First-principles data

[SevenNet-0 (machine-learned potential)] ZnGeO3 (Pnma): volume = 9.7 Å³ per atom
[r²SCAN] CoNi5Al9 (R3): volume = 13.5 Å³ per atom
[GGA-PBEsol] Mg2Pb6Te5SSe2 (P1): volume = 29.4 Å³ per atom
[EAM (force field)] Ag4Au2Cu (#71): volume = 16.2 Å³ per atom
[GGA-PBEsol] Au2Ag6Sb (#71): volume = 17.6 Å³ per atom
[GGA-PBEsol] ordered Ta0.5Nb0.5Ni3 (#65): volume = 11.9 Å³ per atom
[PET-OMAD-S (machine-learned potential)] Ba3SrCa4Bi4S2 (#38): volume = 34.8 Å³ per atom
[rev-vdW-DF2] HfZrS2Te2 (#10): volume = 26.3 Å³ per atom
[GGA-PBEsol] ordered Cs0.5Na2.5As (#156): volume = 30.1 Å³ per atom
[EAM (force field)] ZrFeNi4 (#216): volume = 12.2 Å³ per atom
[PET-OMat-S (machine-learned potential)] La4Co2SiGe3 (Cm): volume = 23.1 Å³ per atom
[r²SCAN] FeBi2F8 (#12): volume = 14.5 Å³ per atom
[GGA-PBEsol] Zr4Pd3PtGe4 (#6): volume = 16.7 Å³ per atom
[HSE] ordered Cs0.75Rb0.25Se3 (#1): volume = 37.3 Å³ per atom
[r2SCAN+D3(BJ)] Rb4SSe (P4/mmm): volume = 40.2 Å³ per atom
[MEAM (force field)] Mn2Fe5Co (#107): volume = 11.7 Å³ per atom
[HSE] Sr4MgZnAs4 (Cm): volume = 28.1 Å³ per atom
[HSE] Cs4KNaAs2 (#187): volume = 42.9 Å³ per atom
[GGA-PBEsol] In3P2Sb (#25): volume = 28.2 Å³ per atom
[PET-OMAD-S (machine-learned potential)] Pt2Zn4AlSi (#187): volume = 15.1 Å³ per atom
[GGA-PBEsol] Zr2CoPtCu2Al2 (#115): volume = 14.9 Å³ per atom
[GGA-PBEsol] Pt5LiAg2 (#69) (remark: doubtful: it relaxed to a cell whose proportions differ from the given one's by over 8%): volume = 14.9 Å³ per atom
[GGA-PBEsol] Au2AsPO8 (#5): volume = 15.0 Å³ per atom
[r²SCAN] Zr3AlO (Cmcm): volume = 17.2 Å³ per atom